According to rev-vdW-DF2, the reaction SiH3I* → SiH3* + I* on Si-terminated C54-TiSi2(111) (remark: not checked against measurements; a pose with a barely broken bond is lower) has a ΔE of reaction with adsorbates at infinite separation of -0.71 eV.

At the optB88-vdW//rev-vdW-DF2 level, the reaction Mo(CH2CHCHCH2)2* → Mo(CH2CHCHCH2)* + CH2CHCHCH2* on Mo(110) (remark: this method puts whole depositions too far uphill) shows a ΔE of reaction with adsorbates at infinite separation of -0.07 eV.

At the ωB97M-V//r2SCAN+rVV10 level, the reaction ZrCp(NMe2)3 → Zr(C5H5)(NMe2)2* + NMe2* (ZrCp(NMe2)3 = (cyclopentadienyl)tris(dimethylamido)zirconium) on a-HfO2 slab with 6.7 surface OH per nm² (lateral cell area: 1.19 nm²) (remark: not checked against measurements; one patch of a glass that a learned potential made) shows a reaction energy to the adsorbed products, relative to the separated reactants of -0.51 eV.

At the PBE0-D3(BJ) on r2SCAN+rVV10 geometries level, the reaction Si-C + H2O → Si-OH + H-C of one molecule with one Si-C bond in CH2-bridged OSG (SiCOH) with CH2 at 25% of the bridging sites (modeled as Si32C16O48H32) (a single typical 1.86 Å bond between the attacked Si (bound to 2 O, 2 C) and the leaving C (bound to 2 H, 2 Si, angles to the bond 108°, 110°, 118°)) (remark: the same calculation in r2SCAN+rVV10 missed its lab check on reaction energies; the glass is a bond-switching model) shows a reaction energy relative to the gas-phase molecule and the pristine glass (negative = exothermic) of -0.23 eV.

According to HSE06-D3(BJ)//r2SCAN+rVV10, the reaction O-H* + SiMe2(C2H4CF3)(NMe2) → O-SiMe2(C2H4CF3)* + HNMe2 (SiMe2(C2H4CF3)(NMe2) = (dimethylamino)dimethyl(3,3,3-trifluoropropyl)silane) on methylated amorphous SiO2 (a model of SiOCH), with 2.8 Si-CH3 and 1.4 OH per nm² (1.45 nm² cell) (remark: not checked against measurements; one patch of a glass that a learned potential made; the slab may have a lower form) has a reaction energy to the adsorbed products, relative to the separated reactants of -1.65 eV, a ΔE_rxn (separated reactants → separated products) of -1.27 eV and a desorption energy of the gaseous by-product of 0.37 eV.

According to optB88-vdW//rev-vdW-DF2, the reaction Al(C2H5)2* + RuCl4* → Al(C2H5)2Cl* + RuCl3* on Al-terminated RuAl(100) (remark: this method puts whole depositions too far uphill; a bond is so stretched that an adsorbate may be little more than its pieces) has a ΔE of reaction with adsorbates at infinite separation of -0.82 eV.

According to optB88-vdW//rev-vdW-DF2, the decomposition of adsorbed Ni(CH3N(CH3)CH2CHN(CH3)CH3)Cl2 into adsorbed NiCl2 and adsorbed CH3N(CH3)CH2CHN(CH3)CH3 on the Si-terminated (111) surface of NiSi2 (remark: this method puts whole depositions too far uphill) has a ΔE of reaction with adsorbates at infinite separation of -1.44 eV.

At the RPBE//rev-vdW-DF2 level, the reaction Ti(CH3)2* + H* → Ti(CH3)* + CH4* on Al-terminated Al3Ti(110) (remark: this method puts whole depositions too far uphill) shows a ΔE of reaction with adsorbates at infinite separation of -0.22 eV.